First-principles data

V2Ca3O8 [C2/m], hafnium on the vanadium site, 1 in 8
functional: RS-DDH
calculated gap between filled and empty levels: 3.152 eV
net spin moment of the cell: 1 μB
largest spin moment on one atom: 0.794 μB